DFT results

[r2SCAN+rVV10] aluminum zirconium telluride AlZrTe (space group P4/nmm): G = 50 GPa, E = 127 GPa